First-principles data

1. SnO$_{2}$ in Pnma, no. 62, (001)-oriented surface, t$_{film}$ = 16.9 Å: r²SCAN+D3(BJ) electron affinity 6.35 eV; vs observed: SnO2 (P42/mnm): electron affinity 4.8 eV
2. PbCdSn$_{2}$Te$_{4}$ in C2/m, no. 12, (010)-oriented surface, t$_{film}$ = 11.1 Å: DFT-r2SCAN electron affinity 4.07 eV
3. GaAl$_{2}$As$_{3}$ in Cmc2$_{1}$, no. 36, (010)-oriented surface, t$_{film}$ = 10.4 Å: DFT-r2SCAN electron affinity 3.77 eV
4. Li$_{3}$TaO$_{4}$ in C2/m, no. 12, (010)-oriented surface, t$_{film}$ = 7.6 Å: HISS+SOC electron affinity 4.30 eV
5. PtSe$_{2}$Br$_{2}$, 2D sheet: DFT-r2SCAN electron affinity 5.39 eV
6. Cd$_{3}$Hg$_{2}$S$_{3}$Se$_{2}$ in C2, no. 5, (100)-oriented surface, t$_{film}$ = 9.4 Å: DFT-r2SCAN electron affinity 4.59 eV
7. InGa$_{4}$AsSb$_{4}$ in Imm2, no. 44, (100)-oriented surface, t$_{film}$ = 8.7 Å: DFT-HSE06 electron affinity 3.75 eV
8. Li$_{4}$SeO$_{5}$ in C2/c, no. 15, (001)-oriented surface, t$_{film}$ = 11.6 Å: DFT-PBEsol electron affinity 2.78 eV
9. Mg3BN3 in P4/mmm, (110) surface, 6.5 Å film: optB88-vdW electron affinity 3.50 eV
10. Na2PdSe2 in Cmc21, (100) surface, 3.7 Å film: SCAN+rVV10 electron affinity 2.82 eV
11. CoSeBr in C2/m, sheet, 1 layer: r²SCAN+rVV10 electron affinity 4.61 eV
12. B4P3As in P3m1, (11-20) surface, 4.8 Å film: DFT-HSE06 electron affinity 5.33 eV